DFT results

When SiO2 (amorphous) is measured, the electron mass is 0.5 m_e (film, tunnelling effective mass, thermally grown thin oxide, Fowler-Nordheim tunnelling). We ran GGA-PBEsol on SiO2 (space group P6222) (at 4 GPa) and found that its electron effective mass is 0.53 m_e.